First-principles data

## H-terminated Si(110) (apart from the reaction site), band of the bend of SiH bonded to two Cl and Si (the lower in wavenumber of 2 such; one mode per cell) at the reacting site after the step SiH2Cl2(g) → SiHCl2* + H* (at two bonded surface atoms (bare Si and bare Si)), cell area 1.3 nm²
PBEsol results
remark: the product may have lower forms
harmonic frequency: 706 1/cm

## ZnO, pair made of a Zn vacancy and a substitutional Cu impurity at the Zn site, charge 0, spin 3/2, about C1 symmetry, nucleus: O with 1 Cu at 1.94 Å and 3 Zn at 1.94 to 2.01 Å, 1.94 Å from the atom with the most spin
r²SCAN on HSE06 geometries results
remark: another electronic state than HSE06's; sensitive to the k-mesh
site spin magnetisation (Voronoi-cell integration): 0.099 electrons

## F occupying the oxygen site in a-InGaZnO$_4$, O site, d(Ga–O) = 1.83, 1.85 Å and d(Zn–O) = 1.96 Å in the defect-free cell
HSE06 (relaxed in HSE06) results
remark: a learned potential made the glass; not checked against measurements; one site in one model; the ion has left its site, so it's more like an interstitial near a neutral vacancy
(-/+) defect level below the bottom of the conduction band: -0.55 eV

## unsupported 6-cation-layer (001) slab cleaved from ferroelectric o-HfO$_2$ (Pca21), polar axis ∥ c, 2 (O → 2 F)/26 Å² on each face, +/− faces defined by as-cut P
LDA on r²SCAN+rVV10 geometries results
remark: not checked against measurements
E$_{rel}$ of the parent crystal (reference: bulk monoclinic P21/c): 48.6 meV per cation

## reaction H2* + Br* → HBr* + H* on Si-terminated TiSi(210) (axes b < c < a)
r²SCAN+rVV10//rev-vdW-DF2 results
remark: not checked against measurements
reaction energy with each species adsorbed separately: 1.17 eV

## a shorted capacitor of tetragonal (P4mm) PbTiO3 (001) between Pt(001) electrodes, 17 cation planes thick, ending in PbO, at -2% biaxial strain, fcc Pt strained to fit the film, abrupt single-domain model
r²SCAN+rVV10 results
remark: not checked against measurements
principal strain ε$_{min}$ of the electrode constrained to the film lattice (negative if compressive): -3.4 %
higher principal epitaxial strain of the electrode on the film (tensile positive): -3.4 %

## amorphous multicomponent oxide with In, Ga and Zn cations in a mole ratio of 5:1:6, O atom (bonded to 2 In, 1 Ga and 1 Zn at 1.89 to 2.33 Å), melt-quench model no. 3, without defects
LAK on r²SCAN geometries results
remark: such values missed their lab check; a learned potential made the glass
¹⁷O C_Q: 2.39 MHz

## α-cristobalite SiO$_2$(101) surface with a single-silanol density of 4.9 nm⁻², reaction O-SiMe3* + GaMe3 → O-GaMe2* + SiMe4 (inhibitor's displacement; following O-H* + SiMe3(NMe2) → O-SiMe3* + HNMe2; the grafted Si is bonded to one O of the surface), 1.63 nm² surface cell
transition-state theory on HSE06-D3(BJ)//r²SCAN+rVV10 results
remark: not checked against measurements
log10 of the rate coefficient in s⁻¹ for crossing the barrier out of the adsorbed state at 100 °C: -24.6
log10 of the rate coefficient in s⁻¹ for crossing the barrier out of the adsorbed state at 200 °C: -16.9
log10 of the rate coefficient in s⁻¹ for crossing the barrier out of the adsorbed state at 300 °C: -11.9
log10 of the rate coefficient in s⁻¹ for crossing the barrier out of the adsorbed state at 400 °C: -8.3